{"compound": "clean CuO(111)", "system": "reaction Cu* + TiF4(g) → [1 Ti in Cu's place, with 2 F adsorbed]* + CuF2(g) at a top Cu atom (originally bonded to 3 O), simulation cell with a 1.39 nm² cross-section parallel to the surface", "method": "RPBE//r2SCAN+rVV10", "remark": "not checked against measurements; its electronic state is in doubt; r2SCAN+rVV10 distorts this crystal's cell", "reaction energy of the conversion [eV]": 2.30}
{"compound": "unmodified anatase TiO₂(101)", "system": "reaction Ti* + 2 In(CH3)3(g) → [2 In in Ti's place, with 2 CH3 adsorbed]* + Ti(CH3)4(g) at a top Ti atom (originally bonded to 5 O), simulation cell with a 1.55 nm² cross-section parallel to the surface", "method": "rev-vdW-DF2//r2SCAN+rVV10", "remark": "not checked against measurements; a state may be metastable", "reaction energy of the conversion [eV]": 2.41}